First-principles data

According to r²SCAN, an O atom (bonded to 1 In and 2 Ga; 2.96 Å from the defect) at an O vacancy holding one H (charge +1; as H on metal; the missing O was bonded to 2 Ga and 1 Zn; nearest metals Ga at 1.9 Å, Ga at 1.9 Å, Zn at 2.3 Å, Zn at 3.6 Å and Zn at 3.7 Å) in amorphous mixed oxide of indium, gallium and zinc in the atomic proportions 1:4:1 (remark: such values missed their lab check; a learned potential made the glass) has a ¹⁷O NMR quadrupolar coupling parameter C_Q of 5.35 MHz and a ηQ of 0.31.
At the CCSD(T)//ωB97X-D3(BJ) level, the gas-phase oxidative addition Rh(EtCp) + PH3 → RhH(EtCp)(PH2) (remark: the same calculation in ωB97M-V missed its lab check on transition metals' reaction enthalpies) shows a ΔH_rxn at 298 K of -218.2 kJ/mol.
At the r2SCAN with semicore states level, a Zn atom (bonded to 4 O at 1.96 to 2.04 Å) (the lower in coupling of 2 such) in amorphous In-Zn-O with In:Zn = 1:3 (quenched structure 6, no defects) (remark: such values missed their lab check; a learned potential made the glass) shows a zinc-67 quadrupolar coupling C_Q of -19.9 MHz.
According to HSE, an As-vacancy defect near the interface of pseudomorphically strained In₀.₅Ga₀.₅As on InP(001) (z = 3.7 Å into In₀.₅Ga₀.₅As, with z = 0 at interface 1, site surrounded by 2 Ga and 2 In nearest neighbours) (remark: one site in one model; one charge is only metastable; this method missed its lab check; includes rebonding) has a configuration coordinate displacement ΔQ for the +3/+1 transition of 18.3 amu^½ Å.
According to PBEsol on HSE06 geometries, osmium incorporated on the hafnium sublattice (Os(Hf)) in baddeleyite-type HfO₂ (charge -3, spin 1/2, about C1 symmetry, nucleus: Hf with 7 O at 2.06 to 2.32 Å and 1 Os at 2.62 Å, 2.62 Å from the atom with the most spin) (remark: this charge is never the stable one) has a Voronoi spin population of the atom of -0.021 electrons.
At the DD-r2SCAN level, the nitrogen-zirconium pair (N(O)–Zr(Al)) in alpha-Al₂O₃ [#167] (ground-state structure at each charge state q) (remark: the supercell may bias an open shell's anisotropy; not checked against measurements) shows a lowest principal elastic dipole moment at charge +1 and EF = Ev (positive sign: defect expands the lattice) of 17.7 eV, a second-largest principal value of the elastic dipole tensor Pij at q = +1 with the Fermi level at the valence band edge (positive sign for expansion) of 21.7 eV and a largest principal elastic dipole component, q = +1, Fermi level referenced to and set at the VBM (positive sign for lattice dilation) of 25.3 eV.
At the rev-vdW-DF2 level, the elementary step CH₃CH₂I* → CH₂CH₂I* + H* on the Ru(0001) surface precovered by 1.9 chd nm⁻² (1.59 nm² cell, chd: 1,3-cyclohexadiene) (remark: this method missed its lab check on clean surfaces' barriers; any barrier to entering the layer is left out; only an estimate, as no saddle converged; a reactant or product has no intact minimum; further bonds break past the saddle) shows an ETS relative to the gas-phase reactant of -0.28 eV.
According to PBEsol + Landauer transport, Ni at the Σ5(001) twist GB in fcc Rh (dopant on Rh site, 2.77 dopant atoms/nm²) (remark: the same calculation in r2SCAN missed its lab check on pure metals' clean boundaries; what a magnetic solute adds depends strongly on the functional; the functionals differ on the solute's moment; may not be converged; its magnetic state is unsure) has an increase in resistance-area product over the clean boundary of 0.041 fΩ m², an ASR (area-specific resistance) of 0.463 fΩ m², an average reflection probability R of 52.2 % and an area-normalised Landauer conductance, G/A of 1.129 ×10¹⁵ S/m².
According to DD-PBE0 on HSE06 geometries, the gallium-gallium pair (Ga(In)–Ga(In)) in bixbyite In₂O₃ [#206] (charge +1, spin 1/2, on the In site with 6 O at a mean 2.18 Å and the In site with 6 O at a mean 2.19 Å, about C1 symmetry, nucleus: In with 6 O at 2.13 to 2.27 Å, 4.78 Å from the atom with the most spin) (remark: the isotropic part lacks core polarization) has a ¹¹⁵In isotropic hyperfine constant of -35.9 MHz and a ¹¹⁵In dipolar hyperfine coupling T (A∥ = A_iso + 2T) of 1.59 MHz.
At the PBE0-D3(BJ)//ωB97X-D3(BJ) level, gaseous MoCl3(NCMe)⁻ (triplet, rearranged, anion of: (acetonitrile)trichloromolybdenum) shows a quintet-state electronic energy with respect to the triplet state of 0.31 eV.
According to optB88-vdW on rev-vdW-DF2 geometries, an ordered monolayer of the alcohol C8H18O (R-OH → RO* + ½ H2, R = octyl) on pristine Mo(110) (remark: this kind of calculation missed its lab check) has a packing density with the lowest energy per molecule among 3.58, 4.09 and 4.77 of 3.58 molecules/nm².
According to HISS, oxygen vacancy near the a-La₂O₃/a-HfO₂ interface (5.7 Å deep in the a-La₂O₃ layer measured from interface 1, bonded to 4 La) (remark: one site in one model; a metastable level in HSE06; the glass itself may hold the carrier; a nearby site is lower; a lower state of another sort isn't counted; not converged with the cell's size; the same calculation in HSE06 missed its lab check) has an Et − Ev (+1/0), a-La₂O₃ of 4.63 eV.
According to LAK on r2SCAN geometries, an O atom (bonded to 1 In and 2 Zn; 3.40 Å from the defect) at an O vacancy with one H 4.2 Å away (charge +1; as H on metal; the missing O was bonded to 3 In and 1 Zn; the metals nearest to the vacant site are In at 2.0 Å, In at 2.3 Å, In at 2.5 Å, Zn at 2.6 Å and Zn at 2.6 Å) in amorphous In-Zn-O with In:Zn = 1:1 (remark: such values missed their lab check; a learned potential made the glass) has a ¹⁷O NMR quadrupolar coupling parameter C_Q of 2.84 MHz.
At the RPBE//r2SCAN+rVV10 level, the reaction SnH3* → SnH2* + H* (decomposition of an adsorbed fragment; the group's H moves to a surface Si atom that is three or more bonds from its site, and its Sn atom bonds to a surface Si atom that is two bonds from its site) at the two atoms of one dimer (Si-SnH3 and Si-H) on Si(001)-(2×1) with no spectator adsorbates around the reaction site (2.36 nm² surface cell) (remark: not checked against measurements) shows a reaction energy into the product at the optimal site identified of -1.20 eV.
At the RPBE ΔSCF on r2SCAN+rVV10 geometries level, a W atom (in Cl3OW; bonded to O and 3 Cl, and to O and Ir of the surface) of reacted WOCl4 (split into Cl3OW (on Ir and O) and Cl (on Ir)) on (2×2)-O_fcc/Ir(111) at θ_O = 0.25 (surface coverage 0.98 nm⁻²) (remark: its lab check passed, but had no case like this; its calibration, in a metal, may not carry over; other products may be lower; less sure for a transition metal in a compound) shows a W 4f7/2 BE (vs. EF, one-point calibration to experiment) of 33.40 eV.
According to HSE06-D3(BJ) on r2SCAN+rVV10 geometries, one F atom + pristine monolayer graphene (free-standing) (remark: r2SCAN+rVV10 missed the one such barrier measured; bonds of the sheet break open; partly strain, at r2SCAN+rVV10's lattice constant) has an energy at the translocation transition state referenced to the gas-phase atom of 8.17 eV and an energy of the penetration transition state referenced to ½ F₂ of 8.92 eV.
According to harmonic transition-state theory on rev-vdW-DF2, the reaction Sc(acac)3* → Sc(acac)2* + acac* on Al/Sc-terminated Al3Sc(111) precovered with 6.9 H per nm² (2.03 nm² cell, acac: acetylacetonate) (remark: this method missed its lab check on clean surfaces' barriers; the search may have missed a lower arrangement of the layer; DFT didn't follow the whole path; may be too fast, as any rise to the separated fragments isn't counted) has a log10 kf(200 °C) in s⁻¹ of 1.4, a log10 kf(300 °C) in s⁻¹ of 3.6, a log10 kf(400 °C) in s⁻¹ of 5.2 and a decadic logarithm of the reactive sticking coefficient at 300 °C in the absence of blocking by the layer of -0.1.
According to r2SCAN+rVV10, the band of the skeletal bend at N bonded to two C, Hf and Mg (mixed with the Hf-N stretch of N bonded to two C, Hf and Mg; one mode per cell) at the reacting site after the step Mg-O-H* + Hf(NMe2)4 → Mg-O-Hf(NMe2)3* + HNMe2 (earlier: MgCp2 binds at O-H and loses Cp as CpH, then H2O replaces the grafted group's Cp with OH, releasing CpH) on (101) surface of α-cristobalite SiO₂ with 4.9 Q³ silanols/nm² (cell area 1.6 nm²) (remark: the product may have lower forms) has a proportion of the band due to the named motion of 27 %.
According to collision-limit rate theory on r2SCAN-D4//ωB97X-D3(BJ), Sn(NH₂)₃Cl + NH₃ → Sn(NH₂)₄ + HCl (gas-phase protonolysis) (remark: the same calculation in ωB97M-V missed its lab check on rates; no saddle was found, and the real rate may be far lower) has a log10 of an upper limit on the rate constant (cm³ molecule⁻¹ s⁻¹) at 100 °C in the high-pressure limit of -23.8, a log10 of an upper limit on the rate constant (cm³ molecule⁻¹ s⁻¹) at 200 °C in the high-pressure limit of -20.8, a log10 of an upper limit on the rate constant (cm³ molecule⁻¹ s⁻¹) at 300 °C in the high-pressure limit of -18.8 and a log10 of an upper limit on the rate constant (cm³ molecule⁻¹ s⁻¹) at 400 °C in the high-pressure limit of -17.3.
At the r²SCAN level, tin diffusion by exchange with a vacancy in TaC [#225] (replacing carbon, with a carbon-site vacancy as its partner) shows a Bader charge on Sn at the saddle point of -0.26 e, a magnetic moment of Sn at the transition state of 0 μB, a relaxation volume ΔV_rel at the transition state of 23.5 Å^3, a closest Sn-C contact in the saddle-point configuration of 2.07 angstrom and a closest Sn-Ta contact in the saddle-point configuration of 2.51 angstrom.
At the ωB97M-V/C-PCM//B3LYP-D4 level, the aqueous oxidation of the Si-H bond of SiH(SiH3)2-H (a cluster model of silicon) by HO2⁻ (2 further explicit waters, etchant at 1 mol/L, multistep oxidation) (remark: this method missed its lab check; probably too high, as this functional overestimates saddles with a long O-O bond) shows a Δ‡G at 25 °C (greatest increase from the reactants or any preceding local minimum) of 77.4 kJ/mol and a base-10 logarithm of the per-bond Eyring rate in s⁻¹ at 25 °C and an etchant concentration of 1 mol L⁻¹ of -0.8.
According to r2SCAN+rVV10 with HSE06 band edges, palladium incorporated on the zinc sublattice (Pd(Zn)) in ordered Mg₀.₅Zn₀.₅Se [#115] (ordered phase of the alloy) (remark: such peaks were too low in GaN) has an Eem (radiative h⁺ capture, initial charge -1) of 1.38 eV.
At the TASK level, an O vacancy with added F near the interface of amorphous Al2O3 on amorphous SiO2 (5.2 Å into the amorphous Al2O3 from interface 1) (remark: one site in one model; includes a wider rearrangement of the stack; the same calculation in HSE06 missed its lab check) shows an Et − Ev (+1/-1), a-Al₂O₃ of 4.79 eV.
According to r2SCAN on HSE06 geometries, the lithium-silicon pair (Li(Ga)–Si(Ga)) in beta-Ga₂O₃ [#12] (charge +1, spin 1, on the Ga site with 4 O at a mean 1.84 Å and the Ga site with 4 O at a mean 1.84 Å, about C1 symmetry, nucleus: O with 2 Ga at 1.90 to 2.01 Å and 1 Li at 1.95 Å, 2.95 Å from the atom with the most spin) (remark: in a test radical the isotropic part was over 25% off the all-electron value) has a ¹⁷O hyperfine coupling (Axx + Ayy + Azz)/3 of -51.3 MHz and an electron–nuclear dipolar coupling constant T for ¹⁷O (A∥ = A_iso + 2T) of -58.0 MHz.
At the RPBE on r2SCAN geometries level, interstitial osmium (Osᵢ) diffusion in Ni₃Si [#221] (remark: not checked against measurements; a lower path may be missing) shows a migration energy in the (010) plane of 0.98 eV, a migration barrier in all three dimensions of 1.27 eV and a transition-state solution energy of Os, highest saddle, vs. elemental bulk Os of 5.25 eV.
At the r2SCAN+rVV10 level, a surface Cu atom (bonded to 9 Cu, and to Ge of the adsorbate; level with the adsorbate-free surface's top heavy atom) beside the adsorbed product of the step GeH4 → GeH3* + H* on pristine Cu(111) (surface coverage 1.14 nm⁻²) (remark: the product may have lower forms) shows a d_min(Cu–Cu) of 2.50 angstrom, a longest Cu–Cu bond length of 2.60 angstrom and a copper–germanium bond distance to the adsorbate of 2.42 angstrom.
At the ωB97M-V/SMD//B3LYP-D4 with no outer waters level, the neutral complex [Co(C₃H₂O₄)(OH)(H₂O)₃] in water (octahedral, singlet, ligand bound by 2 carboxyl O; ligand, in any protonation state: malonate) shows a Co partial atomic charge (IAO) of 1.46 e, a q_IAO(mal) of -1.38 e, an average IAO charge per water ligand of 0.16 e, an IAO fragment charge of the hydroxido ligand of -0.56 e and a most positive H atomic charge (IAO) of 0.444 e.
According to ωB97M-V//r2SCAN+rVV10, the reaction Al(hfac)2* + F* → Al vacancy + AlF(hfac)2(g) at a top Al atom (originally bonded to 6 F) on α-AlF3(01-12) at its sixfold site (1.92 nm² cell) (remark: not checked against measurements; a state may be metastable) has an energy required for desorption of the etch product of 5.56 eV.
According to HSE06+D3(BJ), near-interface V_O, amorphous Al₂O₃ on 1L MoS₂ (3.7 Å into the amorphous Al2O3 from interface 1, total charge +1, reaction: H in the O vacancy → the vacancy + H on a nearby anion) (remark: one path at one site in one model; not checked against measurements) has an energy barrier from the initial state to the transition state of 3.08 eV, a reverse barrier of 0.32 eV and an energy of reaction (final minus initial state) of 2.76 eV.
At the r2SCAN+rVV10 level, perovskite SrHfO3 with 1 Zn for Hf and 2 Ta for Hf in 8 formula units (lowest arrangement found, stress-free, space group P-1) (remark: not checked against measurements) shows a fractional contribution of oxygen to the valence band edge of 0.71, a fractional contribution of zinc to the valence band edge of 0.24, a tantalum character of the conduction-band-edge states of 0.51, a hafnium character of the conduction-band-edge states of 0.34 and an oxygen character of the conduction-band-edge states of 0.10.
According to r²SCAN, substitutional hafnium on an zirconium site in a-Cu₅₀Zr₅₀ (sample mean, one value per site) (remark: not checked against measurements; a learned potential made the glass; only 1 site gave a value; sites were chosen for an easy hop of the host's atom) has an E_bind to an adjacent Zr vacancy (> 0 for attraction) of -0.09 eV and an Em into a neighbouring V_Zr of 0.42 eV.
At the G0W0@ωB97X-D3(BJ)//ωB97X-D3(BJ) level, gaseous Ru(PhEt)(C4H6) (name: (butadiene)(ethylbenzene)ruthenium) (remark: not checked against measurements) shows an ionization energy of occupied level 19, counted from the highest, degenerate levels grouped of 19.2 eV, an ionization energy of occupied level 20, counted from the highest, degenerate levels grouped of 19.8 eV, an ionization energy of occupied level 21, counted from the highest, degenerate levels grouped of 20.0 eV, an ionization energy of occupied level 22, counted from the highest, degenerate levels grouped of 20.9 eV, an ionization energy of occupied level 23, counted from the highest, degenerate levels grouped of 21.9 eV and an ionization energy of occupied level 24, counted from the highest, degenerate levels grouped of 23.4 eV.